DFT results

Ag8Al (I4/mmm), (001) surface, 4.1 Å film by optB88-vdW → work function 4.37 eV
Sc4Ir2Rh (R-3m), (0001) surface, 21.9 Å film by HSE06 hybrid DFT → work function 2.87 eV
WRbCl$_{6}$(11$\bar{2}$0) surface (R$\bar{3}$m), 9.5 Å slab by r2SCAN+SOC → work function 5.37 eV
Al$_{2}$Co$_{3}$Mo$_{3}$(10$\bar{1}$0) surface (R32), 8.0 Å slab by HSE06 hybrid DFT → work function 4.46 eV
Ir$_{2}$TaZr(1 1 0) surface (P4/mmm), 8.4 Å slab by HLE17 → work function 4.48 eV
Ti$_{3}$Te, film with its surfaces parallel to the (111) planes, about 7 Å thick, with hafnium in place of the outermost titanium by WC → work function 4.10 eV
CrWB$_{2}$(1 1 0) surface (I4$_{1}$md), 5.3 Å slab by HSE06 hybrid DFT → work function 4.83 eV
SnAu$_{5}$Y$_{6}$(0 1 0) surface (Cmmm), 22.8 Å slab by DFT (PBEsol) → work function 3.43 eV